GGA-PBEsol gives a tantalum atom occupying a strontium lattice site in trigonal SrLaCu2As2 [P-3m1, no. 164] (1 of 4 replaced) a substitutional energy of 4.31 eV.
BEEF-vdW gives a tellurium atom occupying a selenium lattice site (site 2 of 5) in trigonal Zr2Sn2S3Se5 [P3m1, no. 156] (1 of 20 replaced) a substitutional energy of 0.78 eV.
r²SCAN gives an indium atom occupying a tin lattice site in tetragonal SnGe9Si2 [P-4m2, no. 115] (1 of 4 replaced) a substitutional energy of 0.08 eV.
r²SCAN gives tetragonal TaCu2Zn3 [P4/mmm, no. 123] a length of lattice vector a of 2.847 Å and a cell length c of 10.01 Å.
r²SCAN gives a neutral cobalt-on-palladium antisite defect in rhombohedral Sc4Rh2CoPd [R-3m, no. 166] (cell size N_atoms = 32) (remark: doubtful: the cells may be in different spin or electronic states, so their differences needn't come from the stated change) an electronic DOS in a window of about ±0.4 eV centered on the Fermi energy of 0.432 states/eV per atom and a total spin moment per cell of 3.846 μB.
r2SCAN+SOC gives a (100)-oriented tetragonal ZrAuCu surface [I4mm, no. 107] (8.5 Å thick film) an E_vac − E_F of 3.96 eV.
DFT-LDA predicts that a nanosheet of monoclinic N2S3Cl2 [P21, no. 4] (N = 3 layers) (remark: doubtful) has an average electron effective mass of 1.12 m₀.
PBEsol+DMFT predicts that rhombohedral MnRuFeAl [R3m, no. 160] has a maximum dynamically screened moment of a d shell in the paramagnetic state of 2.574 μB and a maximum instantaneous local moment of a d shell of 2.968 μB.